Rb2Sb2Se3S [P1], Te on Sb's site, site 1a at 0.57 0.44 0.99
functional: DD-RSH-CAM
transition level above valence band (+1/-1): 1.48 eV
transition level below conduction band (+1/-1): 1.18 eV